DFT results

the reaction hfac* + H2O* → Hhfac* + OH* on Cu(111), Hhfac: hexafluoroacetylacetone (enol), hfac: hexafluoroacetylacetonate by harmonic transition-state theory on rev-vdW-DF2 (remark: this method missed its lab check on barriers) → log10 of the backward rate constant in s⁻¹ (300 °C, per site at unit coverages) 10.8
wet-etch step in which H3PO4 in water breaks the Ti-O bond of the TiO2 cluster model TiF3-OTi(OH)3, extra explicit waters: 3, etchant: 1 M, path: new group binds to the metal first by LC-ωPBE-D3(BJ)/SMD//B3LYP-D4 (remark: this method missed its lab check; the metal has fewer neighbors than in many solids, so may react far more easily than its film; the metal may hold too few waters; ωB97M-V's barriers on metals are below measured ones; forms with a further bridge, which can be much lower, were left out) → Gibbs energy barrier at 25 °C (largest rise from the reactants or any minimum reached first) 36.9 kJ/mol, log10 of the Eyring rate per bond in s⁻¹ (25 °C, 1 mol/L of etchant) 6.3
[Cu(C4H4O6)(H2O)3] in water, octahedral, doublet, ligand bound by 1 alcohol OH and 2 carboxyl O, protonated at alcohol O and coordinated alcohol O; ligand, in any protonation state: L-tartrate by ωB97M-V/SMD//B3LYP-D4 with 12 explicit outer waters → total intrinsic atomic orbital charge on the outer waters 0.22 e
0.5 ML O/Mo(110) in the (2×1) phase with O in threefold hollows, reaction N2H4 → NHNH2* + H* (dissociative adsorption), periodic surface cell, 1.12 nm² by r2SCAN+rVV10 → H-N distance at the transition state (a bond that the reaction breaks) 1.43 Å, lower bound on the transition state's imaginary frequency 734 cm-1
Pca2_1 HfO2 (001) slab in vacuum (6 cation layers), c as the polar axis, 1×2 supercell of area 52 Å², positive and negative faces capped with 2 OH⁻ and 2 H⁺ respectively, 1 Hf replaced by Ti in the cation layer nearest the negative face by r2SCAN+rVV10 (remark: not checked against measurements; sensitive to the arrangement of H; the k-mesh can miss a band edge) → ionisation energy (polarization's positive face) 6.89 eV, ionisation energy (polarization's negative face) 5.83 eV, electron affinity (polarization's positive face) 3.29 eV, electron affinity (polarization's negative face) 2.23 eV, calculated band gap (counting any surface states) 3.6 eV
V_O near the a-HfO2/a-In3GaZn2O8 interface, 6.3 Å into the amorphous In3GaZn2O8 from interface 2, total charge +1, reaction: H in the O vacancy → the vacancy + H on a nearby anion by r2SCAN + transition-state theory with a kT/h prefactor (remark: one path at one site in one model; not checked against measurements) → log10 of the zero-point-corrected forward rate per second (at 125 °C) -3.0, log10 of the zero-point-corrected forward rate per second (at 400 °C) 3.7
amorphous HfO2 between TaN(001) electrodes with 4.8 more O per nm², Ta atom (bonded to 3 O at 1.99 to 2.12 Å and 5 N at 2.19 to 2.52 Å; bonded to the added O; 0.5 Å outside the electrode's outer plane) at interstitial O (2.2 Å into the amorphous HfO2 from the electrode's outer plane) in a stack by LAK ΔSCF on r2SCAN geometries (remark: atoms' shifts narrowly missed their lab check; one small model of the interface; the stack has a lower, rebuilt form) → difference of the Ta 4f binding energy from that of gaseous TaF5 (the solid's counted from the Fermi level, and the gas's from the vacuum level) -10.47 eV, core-level Ta 4f binding-energy shift (relative to the mean line inside the electrode without the defect) 1.30 eV
the reaction AlH2(N(CH3)3)* → AlH2* + N(CH3)3* on Ru(0001) by rev-vdW-DF2 (remark: this method puts whole depositions too far uphill) → reaction energy (each species adsorbed separately) 0.55 eV
amorphous In-Ga-Zn oxide (In:Ga:Zn = 2:1:1), O atom (bonded to 1 In, 1 Ga and 1 Zn; 3.76 Å from the defect) at interstitial H (charge -1; as a hydroxyl; nearest metals Ga at 2.4 Å, Zn at 2.5 Å, In at 2.6 Å, Zn at 2.7 Å and Ga at 3.1 Å) by HSE06 on r2SCAN geometries (remark: such values missed their lab check; a learned potential made the glass; metals trap two of the electrons, and in HSE06 such forms are almost never as stable as charge +1; includes a lasting rearrangement of the glass) → quadrupole coupling C_Q of ¹⁷O 4.91 MHz
IrAl (Pm-3m), 0.2 at.% excess Ir by PBEsol + dilute-defect thermodynamics (remark: the same calculation in r2SCAN missed its lab check on diffusion in compounds; pairs of vacancies form at almost no cost in this crystal) → effective activation energy at 300 °C of diffusion by the Al vacancy, formation plus migration 2.44 eV, effective activation energy at 300 °C of diffusion by the Ir vacancy, formation plus migration 4.77 eV, effective activation energy at 300 °C of diffusion by the Al antisite-vacancy pair, formation plus migration 7.08 eV, effective activation energy at 300 °C of diffusion by the Ir antisite-vacancy pair, formation plus migration 4.40 eV, effective activation energy at 300 °C of diffusion by the Ir interstitial, formation plus migration 8.17 eV
CH3(a) → CH2(a) + H(a) on NiSi(111)-Ni/Si by rev-vdW-DF2 → C-H distance in the transition state (breaking bond) 1.87 Å, magnitude of the transition state's imaginary frequency (rigid slab) 629 cm-1, net Bader charge on the adsorbate in the transition state -1.00 e, zero-point correction to the forward barrier -0.14 eV
cubic cobalt monosilicide (CoSi) (P2_13), (301) surface, outer planes as cut: Co/Co/Co/Co at depths of 0.0/0.2/0.3/0.5 Å by rev-vdW-DF2 (remark: not checked against measurements) → surface energy (at mid-range chemical potentials) 3.0 J/m2, surface energy (Si-poor limit) 2.8 J/m2, surface energy (Si-rich limit) 3.2 J/m2